Simulation summary

gas-phase dissociative ionization e⁻ + Zn(NMe2)2 → Zn(NMe2)⁺ + NMe2 + 2 e⁻; r²SCAN-D4//ωB97X-D3(BJ) (remark: not checked against measurements); 0 K thermochemical threshold energy 9.89 eV
reaction [SiO₂(OH)₂]²⁻ + C₆H₅NO₂ ⇌ [SiO₂(C₆H₄NO₂)(OH)]²⁻ + H₂O in aqueous solution, ligand, in any protonation state: picolinate; PBE0-D3(BJ)/SMD//B3LYP-D4 with 12 explicit outer waters (remark: not checked against measurements, and ωB97M-V/SMD's mean absolute error on binding constants is 1.8 log units); log Keq at 25 °C -10.0